{"compound": "silicon carbide", "space_group": "F-43m", "system": "substitutional W on the Si site at the C core of the Lomer edge dislocation, Burgers vector 1/2⟨110⟩, line along ⟨110⟩, glide plane (001), core structure: 5/7 ring, one defect per 12.3 Å of line", "method": "HSE06 on r²SCAN geometries", "remark": "not checked against measurements; the crystal between the cell's cores is strongly sheared", "ground-state charge of the core-segregated defect with EF at the middle of the band gap [e]": 1, "most stable charge state in the bulk with the Fermi level at mid-gap [e]": 1, "+2/+1 charge-state transition energy at the dislocation core, referenced to the bulk valence band edge [eV]": 0.79, "+1/0 charge-state transition energy at the dislocation core, referenced to the bulk valence band edge [eV]": 1.20, "(+2/+1) transition level above the bulk valence band maximum for the defect in bulk material [eV]": 1.10, "(+1/0) transition level above the bulk valence band maximum for the defect in bulk material [eV]": 1.76}
{"compound": "interstitial Y in a-SiOₓ with stoichiometry parameter x = 1.5", "system": "EF − E_VBM = Eg/2", "method": "r2SCAN", "remark": "not checked against measurements; the glass is a bond-switching model", "energetically favoured charge state [e]": 1}
{"compound": "Pd interstitial in a-HfO2", "system": "EF − E_VBM = Eg/2", "method": "PBEsol on r²SCAN geometries", "remark": "not checked against measurements; a learned potential made the glass", "energetically favoured charge state [e]": 0.00}
{"compound": "GaAs", "space_group": "F-43m", "system": "interstitial Li at the As core of the perfect 60° dislocation, Burgers vector 1/2⟨110⟩, line along ⟨110⟩, glide plane (111), core structure: glide set, with a 5/7 ring and a single period, one defect per 16.0 Å of line", "method": "HSE06 on r²SCAN geometries", "remark": "not checked against measurements", "ground-state charge of the core-segregated defect with EF at the middle of the band gap [e]": 1, "most stable charge state in the bulk with the Fermi level at mid-gap [e]": 1}